harmonic transition-state theory on rev-vdW-DF2 gives CHCHCCH* + O* -> CHCCHC* + OH* on Ir (211) (remark: this method missed its lab check on barriers) a base-10 logarithm of the per-site forward rate constant in s⁻¹ at 200 °C and unit coverages of 0.5, a base-10 logarithm of the per-site forward rate constant in s⁻¹ at 300 °C and unit coverages of 2.7, a base-10 logarithm of the per-site forward rate constant in s⁻¹ at 400 °C and unit coverages of 4.3 and a log10 of the reverse rate coefficient in s⁻¹ per surface site at 300 °C, for unit coverages of the reacting species of 4.5. harmonic transition-state theory on r2SCAN+rVV10//rev-vdW-DF2 gives the reaction SiHOC(CH3)(CHC(CH3)(O))* → SiOC(CH3)(CHC(CH3)(O))* + H* on Ru(10-15) (remark: the same calculation in rev-vdW-DF2 missed its lab check on barriers; a bond is so stretched that an adsorbate may be little more than its pieces) a 200 °C forward rate constant, log10(k/s⁻¹) of 11.2, a 300 °C forward rate constant, log10(k/s⁻¹) of 11.5 and a 400 °C forward rate constant, log10(k/s⁻¹) of 11.8. harmonic transition-state theory on RPBE//rev-vdW-DF2 gives the bond scission of adsorbed CFCOH that gives CFCO* and H* on rhodium (211) a 200 °C forward rate constant, log10(k/s⁻¹) of 5.6, a 300 °C forward rate constant, log10(k/s⁻¹) of 7.0, a 400 °C forward rate constant, log10(k/s⁻¹) of 7.9, a log10 of the reverse rate coefficient in s⁻¹ per surface site at 300 °C, for unit coverages of the reacting species of 3.3 and a log₁₀ of the surface reaction probability per collision from the gas phase at 300 °C of 0.0. harmonic transition-state theory on rev-vdW-DF2 predicts that H2(ads) → 2 H(ads) on Mo(110) covered with 7.1 CO nm⁻² (1.12 nm² cell) (remark: this method missed its lab check on clean surfaces' barriers) has a 200 °C forward rate constant, log10(k/s⁻¹) of 12.4, a 300 °C forward rate constant, log10(k/s⁻¹) of 12.5, a 400 °C forward rate constant, log10(k/s⁻¹) of 12.6, a log10 of the reverse rate coefficient in s⁻¹ per surface site at 300 °C, for unit coverages of the reacting species of 5.5 and a log10(sr) at 300 °C, with sr the reactive sticking coefficient without blocking by the layer of -0.7. harmonic transition-state theory on optB88-vdW//rev-vdW-DF2 predicts that W(CH3C(CH2)(CH3)N)* → W* + CH3C(CH2)(CH3)N* on W(110) (remark: the same calculation in rev-vdW-DF2 missed its lab check on barriers; the saddle is mainly another motion than the bond's breaking) has a 200 °C forward rate constant, log10(k/s⁻¹) of 10.8, a 300 °C forward rate constant, log10(k/s⁻¹) of 11.1, a 400 °C forward rate constant, log10(k/s⁻¹) of 11.4 and a log10 of the reverse rate coefficient in s⁻¹ per surface site at 300 °C, for unit coverages of the reacting species of 9.5. harmonic transition-state theory on optB88-vdW//rev-vdW-DF2 predicts that the reaction TiNBr3* → TiNBr2* + Br* on N/Ti-terminated TiN(100) (remark: the same calculation in rev-vdW-DF2 missed its lab check on barriers) has a 200 °C forward rate constant, log10(k/s⁻¹) of 7.7, a 300 °C forward rate constant, log10(k/s⁻¹) of 8.6, a 400 °C forward rate constant, log10(k/s⁻¹) of 9.2 and a log10 of the reverse rate coefficient in s⁻¹ per surface site at 300 °C, for unit coverages of the reacting species of 9.4. harmonic transition-state theory on r2SCAN+rVV10//rev-vdW-DF2 gives the reaction TiCl* → Ti* + Cl* on Si-terminated C49-TiSi2(021) (axes a < c < b) (remark: the same calculation in rev-vdW-DF2 missed its lab check on barriers; the surface itself rearranges) a 200 °C forward rate constant, log10(k/s⁻¹) of -2.4, a 300 °C forward rate constant, log10(k/s⁻¹) of 0.1, a 400 °C forward rate constant, log10(k/s⁻¹) of 1.9 and a log10 of the reverse rate coefficient in s⁻¹ per surface site at 300 °C, for unit coverages of the reacting species of 6.7. harmonic transition-state theory on optB88-vdW//rev-vdW-DF2 gives the surface reaction CH2C_ads → CH2_ads + C_ads at the Si-terminated (10-12) surface of NbSi2 (remark: the same calculation in rev-vdW-DF2 missed its lab check on barriers) a 200 °C forward rate constant, log10(k/s⁻¹) of 1.2, a 300 °C forward rate constant, log10(k/s⁻¹) of 3.3, a 400 °C forward rate constant, log10(k/s⁻¹) of 4.7 and a log10 of the reverse rate coefficient in s⁻¹ per surface site at 300 °C, for unit coverages of the reacting species of 5.9. harmonic transition-state theory on rev-vdW-DF2 predicts that the bond scission of adsorbed CH3NC that gives CH2NC* and H* on cobalt (0001) (remark: this method missed its lab check on barriers) has a 200 °C forward rate constant, log10(k/s⁻¹) of 2.4, a 300 °C forward rate constant, log10(k/s⁻¹) of 4.0, a 400 °C forward rate constant, log10(k/s⁻¹) of 5.1 and a log10 of the reverse rate coefficient in s⁻¹ per surface site at 300 °C, for unit coverages of the reacting species of 7.3. harmonic transition-state theory on r2SCAN+rVV10//rev-vdW-DF2 gives the reaction TaCp(NH)(CO)* → TaCp(CO)* + NH* on N-terminated ε-TaN(10-11) (remark: the same calculation in rev-vdW-DF2 missed its lab check on barriers; the saddle has no imaginary mode on a rigid slab; the barrier may be too low, as DFT didn't follow the whole path) a 200 °C forward rate constant, log10(k/s⁻¹) of 8.3, a 300 °C forward rate constant, log10(k/s⁻¹) of 9.1, a 400 °C forward rate constant, log10(k/s⁻¹) of 9.7 and a log10 of the reverse rate coefficient in s⁻¹ per surface site at 300 °C, for unit coverages of the reacting species of 3.5. harmonic transition-state theory on optB88-vdW//rev-vdW-DF2 gives the reaction Pt(CH2)(CH3)2(Cp)* → Pt(CH3)2(Cp)* + CH2* on Si-terminated PtSi(011) (axes b < a < c) (remark: the same calculation in rev-vdW-DF2 missed its lab check on barriers) a 200 °C forward rate constant, log10(k/s⁻¹) of 1.8, a 300 °C forward rate constant, log10(k/s⁻¹) of 3.9, a 400 °C forward rate constant, log10(k/s⁻¹) of 5.3 and a log10 of the reverse rate coefficient in s⁻¹ per surface site at 300 °C, for unit coverages of the reacting species of 5.8. harmonic transition-state theory on optB88-vdW//rev-vdW-DF2 gives the reaction Ni(acac)* → Ni* + acac* on Al/Ni-terminated NiAl(110) precovered with 6.4 O per nm² (0.94 nm² cell, acac: acetylacetonate) (remark: the same calculation in rev-vdW-DF2 missed its lab check on clean surfaces' barriers; the surface itself rearranges; the saddle has no imaginary mode on a rigid slab; the search may have missed a lower arrangement of the layer) a 200 °C forward rate constant, log10(k/s⁻¹) of 5.7, a 300 °C forward rate constant, log10(k/s⁻¹) of 6.8 and a 400 °C forward rate constant, log10(k/s⁻¹) of 7.6.